crystal, system, theory, remark, N_unpaired (q = -4), Ir local moment for q = +1 (PAW sphere) [μB], Ir local moment for q = 0 (PAW sphere) [μB], Ir local moment for q = -1 (PAW sphere) [μB], Ir local moment for q = -2 (PAW sphere) [μB], Ir local moment for q = -3 (PAW sphere) [μB]
wurtzite aluminium nitride, Ir-on-Al substitution, r²SCAN, the spin is unsure, 0.0, 0.56, 1.16, 1.79, 1.21, 0.58